Calculated properties

GGA-PBE gives the (100) surface of HfO2 in P42/nmc (7.1 Å film) an ionization energy of 5.74 eV.
PBE+D3(BJ) gives CdMg₂O₄Zn(112̄0) in P3m1, trigonal (8.2 Å film) an ionization energy of 5.52 eV.
PBE+D3(BJ) predicts that the (100) surface of Ga2PAs in Pmn21 (7.9 Å film) has an ionization energy of 5.29 eV.
HSE06@PBE predicts that the (10-10) surface of wurtzite MgTe in P63mc (4.0 Å film) has an ionization energy of 6.30 eV.
GGA-PBEsol predicts that delafossite CuLaO₂(112̄0) (5.7 Å film) has an ionization energy of 3.31 eV.
LDA+SOC gives BCLa(100) in I4mm, tetragonal (8.0 Å film) an ionization energy of 2.18 eV.
WC predicts that BrClTi(100) in P4/nmm, tetragonal (11.0 Å film) has an ionization energy of 4.27 eV.
LDA predicts that the (11-20) surface of InAlN2 in R3m (9.9 Å film) has an ionization energy of 5.44 eV.
LAK predicts that the (010) surface of AgCuS in Cmcm (13.4 Å film) has an ionization energy of 4.92 eV.
rVV10 gives a nanosheet of S₄SnZr in P2/m, monoclinic (1 layer) an ionization energy of 6.72 eV.
GGA-PBEsol gives rock-salt rubidium chloride(001) in Fm3̄m, cubic (6.5 Å film) an ionization energy of 6.04 eV.
GGA-PBE predicts that the (11-20) surface of Sc2InAlN4 in P3m1 (6.9 Å film) has an ionization energy of 4.46 eV.
HSEsol predicts that chalcopyrite magnesium silicon arsenide(110) in I4̄2d, tetragonal (8.4 Å film) has an ionization energy of 5.67 eV.
r2SCAN0 predicts that the (11-20) surface of AgCoO2 in R-3m (8.5 Å film) (remark: doubtful: the step to a band edge, which was taken from another method's bands, may not hold here) has an ionization energy of 6.29 eV.
revPBE+D3(BJ) gives a (110) slab of zinc telluride (about 9 Å thick, with Se for the outermost Te) an ionization energy of 5.36 eV.
optB88-vdW predicts that the (11-20) surface of Ga2NP in R3m (5.3 Å film) has an ionization energy of 5.43 eV.
r²SCAN gives Al₂AsGaSb₂(100) in Imm2, orthorhombic (6.4 Å film) an ionization energy of 5.23 eV.
GGA-PBEsol predicts that AlGa₄Sb₅(100) in Imm2, orthorhombic (8.7 Å film) has an ionization energy of 4.60 eV.
GGA-PBE predicts that 3C-aluminium nitride(110) (14.0 Å film) has an ionization energy of 5.61 eV. As measured, AlN (P63mc) has an ionisation energy of 9.5 eV (air-exposed epitaxial film, unchanged after sputter and anneal, synchrotron ARUPS).
GGA-PBE predicts that SeTeZn₂(112̄0) in R3m, rhombohedral (6.3 Å film) has an ionization energy of 5.45 eV.
rSCAN gives the (11-20) surface of wurtzite GaP in P63mc (3.8 Å film) an ionization energy of 6.10 eV. In experiments on GaP (F-43m), the ionisation energy is 5.86 eV.
LDA gives the (100) surface of Li3Cl2I in I4/mmm (3.9 Å film) an ionization energy of 5.48 eV.
PBE+D3 gives alpha-gallium sesquioxide(101̄1) in R3̄c, rhombohedral (4.2 Å film) an ionization energy of 7.03 eV.
HSE06 predicts that thallium antimony ditelluride(112̄0) in R3̄m, rhombohedral (11.2 Å film) has an ionization energy of 4.58 eV.